Computed values

crystal, symmetry, system, theory, result
YAuNiGe2, I-4m2, on the lattice of YCuNiGe2, PBEsol, e-ph resistivity at 300 K (I ∥ ab) 21.33 micro-ohm cm; ρ_ph(300 K) along c 10.06 micro-ohm cm; λ 0.369; electron mean free path at 300 K 8.655 nm
MnNi5, Cmmm, +2.25% shear strain between [100] and [010], r²SCAN+rVV10, calculated energy gap 0.0 eV